Calculated properties

- COH adsorbed on Si-terminated ZrSi₂(021) (axes c < a < b): rev-vdW-DF2 shortest bond from adsorbate C to surface Si 1.90 Å, shortest bond from adsorbate C to surface Zr 2.59 Å, C-O bond length within the adsorbate 1.42 Å, O-H bond length within the adsorbate 0.98 Å
- Si-terminated (101̄1) slab of hexagonal MoSi₂ with adsorbed cyclic CCHCHCHCH: rev-vdW-DF2 shortest bond from adsorbate C to surface Si 1.87 Å, shortest bond from adsorbate C to surface Mo 2.44 Å, longest C-C bond length within the adsorbate 1.52 Å, longest C-H bond length within the adsorbate 1.10 Å